First-principles data

| compound | symmetry | case | method | result |
|---|---|---|---|---|
| FeO<sub>4</sub>Ti | C222, orthorhombic | - | PET-OMat-S (machine-learned potential) | polycrystalline shear modulus in the Voigt-Reuss-Hill approximation 43.06 GPa; VRH-averaged elastic modulus E 117.3 GPa; polycrystalline Poisson's ratio ν (Hill average) 0.362; polycrystalline longitudinal sound velocity 7.078 km/s; transverse elastic wave velocity in the polycrystal 3.289 km/s; θ<sub>D</sub> from the mean sound velocity 486.3 K |
| Ge<sub>3</sub>O<sub>8</sub>Si | C2, monoclinic | -2.4% biaxial strain parallel to (010) | PBE | longest center-to-vertex distance in the Si coordination polyhedron 1.634 angstrom; out-of-plane strain ε<sub>⊥</sub> for the (010) orientation 1.099 % |